{"compound": "amorphous In-Zn-O with In:Zn = 1:2", "system": "Zn atom (bonded to 4 O; 3.94 Å from the defect) at an O vacancy with one H 2.4 Å away (charge -1; as H on metal; the missing O was bonded to 2 In and 2 Zn; the metals nearest to the vacant site are In at 1.8 Å, Zn at 2.2 Å, In at 2.4 Å, Zn at 2.4 Å and Zn at 3.5 Å)", "method": "HSE06 on r²SCAN geometries", "remark": "such values missed their lab check; a learned potential made the glass; it may ionize in a larger cell; metals trap two of the electrons, and in HSE06 such forms are almost never as stable as charge +1", "C_Q (e²qQ/h) of ⁶⁷Zn [MHz]": -11.8}
{"compound": "AlAs (001) (clean, c(4x4) beta reconstruction)", "system": "reaction Ga(CH3)3(g) → Ga(CH3)2* + CH3* (dissociative adsorption) at the two atoms of one dimer (bare As and bare As), the block's central dimer, A_cell = 1.28 nm²", "method": "r²SCAN+rVV10", "remark": "not checked against measurements", "adsorption energy before reaction (negative if bound) [eV]": -0.62, "reaction energy from separated reactants to product [eV]": -1.18}
{"compound": "Al", "space_group": "Fm-3m", "system": "iron at a substitutional site", "method": "PBEsol on r²SCAN geometries", "remark": "not checked against measurements", "dissolution energy of Fe, referenced to bulk Fe [eV]": -0.26}
{"compound": "gaseous SiHFCl2", "system": "name: dichlorofluorosilane", "method": "binary-encounter-Bethe (BEB) theory on G0W0 levels//ωB97X-D3(BJ)", "remark": "not checked against measurements", "incident electron energy at maximum ionization cross section [eV]": 78}
{"compound": "Ru", "space_group": "P63/mmc", "system": "Mn_Ru-H_i pair, 96-site supercell, pair separation 3.30 Å, 3 common host neighbors, H coordinated by 6 Ru", "method": "r2SCAN", "remark": "the functionals find different magnetic states; this functional magnetizes the host in some of these cells, perhaps spuriously", "atomic magnetic moment of manganese [μB]": 3.23, "atomic magnetic moment of hydrogen [μB]": 0.00}
{"compound": "a-Al3O3N", "system": "reaction Al-O + HCl → Al-Cl + H-O of one molecule with one Al-O bond, one representative bond, length 1.83 Å, reacting Al center with 4 O and 1 N neighbors, departing O with 3 Al at 114° and 129° relative to the bond", "method": "rev-vdW-DF2 on r²SCAN+rVV10 geometries", "remark": "the same calculation in r2SCAN+rVV10 missed its lab check on reaction energies; a learned potential made the glass; other bonds change too; the search is unsure in glasses with a metal; the molecule falls apart with no barrier; the attacked bond doesn't fully break", "overall reaction energy from the free gas molecule and guest-free glass to the product (negative if downhill) [eV]": 3.02}
{"compound": "ZnO", "space_group": "P63mc", "system": "B4 structure, biaxial tension with ε_xx = ε_yy and σ_zz = 0, z ⊥ (0001)", "method": "r2SCAN", "true stress averaged over the two in-plane directions at ε_biax = 6.5% [GPa]": 10.0, "true stress averaged over the two in-plane directions at ε_biax = 7% [GPa]": 2.55, "true stress averaged over the two in-plane directions at ε_biax = 8% [GPa]": 4.22}
{"compound": "amorphous indium gallium zinc oxide with an atomic ratio of In:Ga:Zn = 1:4:1", "system": "Zn atom (with a share of the trapped electrons; neighbours O at 1.96 and 2.06 Å; H at 2.23 Å; nearest metal Ga at 2.41 Å; 1.56 Å from the defect) at an O vacancy holding one H (charge -1; as H on metal; the missing O was bonded to 2 Ga and 1 Zn; nearest metals Zn at 1.6 Å, Ga at 1.7 Å, Ga at 1.9 Å, Ga at 3.2 Å and Ga at 3.2 Å)", "method": "r²SCAN ΔSCF", "remark": "not checked against measurements; a learned potential made the glass; metals trap two of the electrons, and in HSE06 such forms are almost never as stable as charge +1; without the cell's charged background, about 0.2 eV higher per unit of positive charge", "Zn 2p core-level shift (CLS) from the mean Zn binding energy in the pristine film [eV]": 0.40}
{"compound": "rearranged form of fluorinated α-Al2O3(1-102), with terminal F and bridging F, after adsorbing 6.6 HF per nm²", "system": "reaction HF(g) → HF(surface, split or whole), A = 1.22 nm² per surface cell", "method": "RPBE//r²SCAN+rVV10", "remark": "not checked against measurements; a rebuilt layer, which a real surface needn't reach", "coverage-averaged reaction energy, 0 → this coverage [eV]": -0.72, "average reaction energy from 4.9 per nm² to this coverage [eV]": -0.44}
{"compound": "amorphous In-Ga-O with In:Ga = 1:2", "system": "48 Ga atoms, quenched, defect-free, sample ID 6", "method": "r2SCAN", "remark": "such values missed their lab check; a learned potential made the glass", "absolute gallium-71 quadrupolar coupling C_Q averaged over all gallium atoms [MHz]": 18.8, "site-averaged magnitude of the ⁷¹Ga NMR quadrupolar coupling C_Q (33 sites with 4 O in the first coordination shell) [MHz]": 19.2, "site-averaged magnitude of the ⁷¹Ga NMR quadrupolar coupling C_Q (14 sites with 5 O in the first coordination shell) [MHz]": 17.1}
{"compound": "protolysis reaction Ga(CH3)3(g) + HN(CH3)2(g) → Ga(N(CH3)2)(CH3)2(g) + CH4(g)", "method": "r²SCAN-D4//ωB97X-D3(BJ)", "Δ_rH(298 K) [kJ/mol]": -74.5}
{"compound": "F diffusion toward the bulk at the Al-terminated NiAl(100) surface", "system": "weakest-bound of 3 F adatoms per supercell (4.5 atoms/nm²), from its preferred subsurface site in the top 2.15 Å to its preferred site 2.15 to 4.3 Å below the surface, others still adsorbed", "method": "RPBE on rescaled rev-vdW-DF2 geometries", "remark": "not checked against measurements; metastable, as a structure with another adatom moved lies lower", "overall barrier height excluding zero-point energy [eV]": 0.97}
{"compound": "gas-phase ligand-exchange reaction Rh(CH2CHCH2)(CO)2 + In(CH3)3 → Rh(CH3)(CO)2 + In(CH2CHCH2)(CH3)2", "method": "ωB97X-D3(BJ)", "entropy change from separated reactants to the transition state on the singlet potential energy surface at 298 K and 1 bar [J/(mol K)]": -213.5, "zero-point energy correction to the activation enthalpy from separated reactants (singlet pathway) [kJ/mol]": 6.4}
{"compound": "the gas-phase ligand exchange MoO2Br2 + SiCl(CH3)3 → MoO2BrCl + SiBr(CH3)3", "method": "transition-state theory with Eckart tunneling on PBE0-D3(BJ)//ωB97X-D3(BJ)", "remark": "not checked against measurements", "log10 rate constant (cm3 molecule-1 s-1, 100 °C, high-P limit)": -29.9, "log10 rate constant (cm3 molecule-1 s-1, 200 °C, high-P limit)": -26.8, "log10 rate constant (cm3 molecule-1 s-1, 300 °C, high-P limit)": -24.8, "log10 rate constant (cm3 molecule-1 s-1, 400 °C, high-P limit)": -23.4}
{"compound": "Mo(CH2CHCHCH2)3 adsorbed on Mo(110) precovered with 9.1 NH per nm²", "system": "1.75 nm² cell", "method": "r²SCAN+rVV10//rev-vdW-DF2", "remark": "the same calculation in rev-vdW-DF2 missed its lab check on clean surfaces; an adsorbed state may be short-lived; the layer has a lower arrangement that the search missed", "energy of adsorption (negative = exothermic) [eV]": -1.78}
{"compound": "O interstitial in amorphous InGaZnO4", "system": "relative to (1/2)O2 with E_F at the CB minimum, site whose relaxed q = 0 state is a peroxy group, bonds in Å: first O to Ga 1.88 and Zn 2.07, second O to Zn 2.00 and 2.22", "method": "HSE06 (relaxed in HSE06)", "remark": "a learned potential made the glass; not checked against measurements, and a related check on crystals missed; one site in one model; includes a lasting rearrangement of the glass; a lower form of another sort isn't counted", "charged-state formation energy (q = -1) [eV]": 0.26}
{"compound": "GaAs", "space_group": "F-43m", "system": "Cu_Ga substitutional defect in the Ga core of a 60° full dislocation, Burgers vector 1/2⟨110⟩, line along ⟨110⟩, glide plane (111), core structure: glide set, with a 5/7 ring and a single period, one defect per 16.0 Å of line", "method": "dielectric-dependent r²SCAN hybrid on r²SCAN geometries", "remark": "the same calculation in r2SCAN missed its lab check in Si", "E_b to the dislocation (E_b > 0 attractive), E_F at midgap, q_core = 0, q_bulk = -2 [eV]": 0.66}
{"compound": "Ge dangling bond backed by two Si and one Ge near the interface of SiO2 on relaxed Si0.5Ge0.5(001)", "system": "1.4 Å into the Si0.5Ge0.5 from interface 1, total charge +1, reaction: Ge-H + H on an anion → bare Ge + H2", "method": "r2SCAN", "remark": "one path at one site in one model; the same calculation in HSE06 missed its lab check", "backward barrier [eV]": 0.41}
{"compound": "MoSF4 sublimation", "system": "chain structure, space group Pca21, 24 formula units per primitive cell", "method": "r²SCAN+rVV10//rev-vdW-DF2", "remark": "the same calculation in rev-vdW-DF2 missed its lab check on differences between like compounds; the volume may be wrong, to judge by measurements", "energy of sublimation in the static-lattice approximation [kJ/mol]": 80.4, "ΔH_subl at 298 K (est., static energy less 2RT) [kJ/mol]": 75.4}
{"compound": "HfZrO4", "space_group": "Pc", "system": "Al on Zr's site next to interstitial H, net spin 0 μB at charge 0 and 1 μB at charge -1", "method": "HSE06", "remark": "one charge is never the lowest (negative U)", "acceptor ionization energy (0/−) [eV]": 5.38, "E_c − ε(0/−) [eV]": 0.24}
{"compound": "initially bare Ge(100), with buckled dimers (p(2×2)), then modified (added HF: 1.6 per nm²)", "system": "recoil ejection of GeF from the surface, kick along the outward normal to the group GeF as a whole, which has 3 Ge-Ge bonds to the surface and whose Ge lies 1.68 Å below the highest atom, 1.28 nm² cell at 0 K", "method": "r2SCAN", "mean d_Ge-Ge to the surface prior to the kick [angstrom]": 2.47, "r(Ge–F) within the group, before the kick [angstrom]": 1.78, "net Bader (AIM) charge on the group in the pre-recoil state [e]": -0.05}
{"compound": "reaction Ru(acac)3* → Ru(acac)2* + acac* on Al-terminated RuAl(100) precovered with 11.2 H per nm²", "system": "1.61 nm² cell, acac: acetylacetonate", "method": "rev-vdW-DF2", "d_TS(Ru-O), breaking bond [angstrom]": 3.24, "ν_imag of the transition state (magnitude, slab frozen) [1/cm]": 100, "net QTAIM charge on the adsorbate in the transition state [e]": -2.46, "zero-point vibrational energy correction to the forward reaction barrier [eV]": -0.02}
{"compound": "Al(111)/w-AlN(0001)/Al(111) capacitor in short circuit", "system": "12 cation planes thick, fcc Al strained to fit the film, abrupt single-domain model, at the interface that the polarization points away from", "method": "r²SCAN+rVV10", "remark": "not checked against measurements; an electrode reconstructed", "interface distance d from the film's terminal cations to the electrode's first atomic layer [angstrom]": 2.86, "intralayer buckling of the electrode's 1st layer [angstrom]": 2.01, "Bader charge per unit area of the electrode half nearer the interface [e/nm²]": 6.88, "avg. Bader charge, outermost film N [e]": -2.41, "maximum N–cation rumpling at the film's termination (positive for N outward) [angstrom]": 0.61}
{"compound": "GeH4 on alpha-cristobalite SiO2(101) bearing 4.9 surface F per nm²", "system": "0.61 intact molecules per nm²", "method": "ωB97M-V//r²SCAN+rVV10", "remark": "not checked against measurements", "adsorption energy, defined as E(adsorbate/surface) − E(surface) − E(free adsorbate) [eV]": -0.22}